First-principles data

[DFT (r2SCAN)] Ti3In [I4/mmm]: formation energy per atom = -0.20 eV atom⁻¹
[DFT (r2SCAN)] In₂OSc₆ [Fm3̄m, No. 225]: formation energy per atom = -1.04 eV atom⁻¹
[DFT (r2SCAN)] Co₂ScZr [Fm3̄m, No. 225]: formation energy per atom = -0.35 eV atom⁻¹
[DFT-PBEsol] HfZr4Ta2Nb3Al30 [I4mm]: formation energy per atom = -0.41 eV atom⁻¹
[DFT (r2SCAN)] Al₃IrNi₂Y₃ [P6̄2m, No. 189]: formation energy per atom = -0.70 eV atom⁻¹
[DFT (r2SCAN)] N₂SrTh [R3̄m, No. 166]: formation energy per atom = -1.54 eV atom⁻¹
[DFT (r2SCAN)] V2ReC [P63/mmc]: formation energy per atom = -0.40 eV atom⁻¹
[r2SCAN+rVV10] CuSn₂Zr₆ [Cmcm, No. 63]: formation energy per atom = -0.37 eV atom⁻¹
[DFT (r2SCAN)] B₂OY₂ [R3̄m, No. 166]: formation energy per atom = -1.67 eV atom⁻¹
[DFT (r2SCAN)] Hf₂OsZn [Fm3̄m, No. 225]: formation energy per atom = -0.44 eV atom⁻¹
[DFT (r2SCAN)] WC-type CTa: formation energy per atom = -0.26 eV atom⁻¹; vs experiment: CTa (phase not stated): formation enthalpy -144.1 kJ/mol (single crystal, 298.15 K, extrapolated to x = 1 from CTa_x data, oxygen bomb calorimetry)
[DFT (r2SCAN)] CuLiMg₃S₄ [R3m, No. 160]: formation energy per atom = -1.38 eV atom⁻¹